## the gas-phase reaction Al(iPr-amd)(CH3)2 → Al(CH3CH(CH3)NC(CH2)NCH(CH3)CH3)(CH3) + CH4, iPr-amd: N,N'-diisopropylacetamidinate
r2SCAN-D4//PBE0-D3(BJ) results
remark: the same calculation in ωB97M-V missed its lab check on main-group barriers
activation enthalpy at 298 K (one step): 236.5 kJ/mol